First-principles data

compound & symmetry & system & theory & result \\
\hline
Mg5Re2N8 & Pm & - & r²SCAN & computed band gap 2.80 eV \\
orthorhombic silver chromate & - & - & HSE06 & net moment 0.00 μB per atom \\
AgCd$_2$GaSe$_2$S$_2$ & Cm & (11-1) surface plane & r2SCAN+rVV10 & surface energy 0.37 J/m² \\
Hf$_4$AsN$_4$Te & Pmma & - & r²SCAN & volume 15.7 Å³ per atom \\